Calculations on the gas-phase protolysis MoH2Cp2 + (CH3)3CNH2 → MoH((CH3)3CNH)Cp2 + H2 with ωB97X-D3(BJ) yield a Mo–H bond distance (reacting bond, first reactant) of 1.67 Å, a Mayer bond index for the Mo-H bond that reacts in the first reactant of 0.84, a Mo Hirshfeld charge (first reactant) of 0.35 e, a length of the reacting H–N bond in the second reactant of 1.02 Å and a MBO of the reacting H–N bond in reactant 2 of 0.99.
Calculations on the gas-phase abstraction MoH2Cp2 + F → MoHCp2 + HF with ωB97X-D3(BJ) yield a Mo–H bond distance (reacting bond, first reactant) of 1.67 Å, a Mayer bond index for the Mo-H bond that reacts in the first reactant of 0.84 and a Mo Hirshfeld charge (first reactant) of 0.35 e.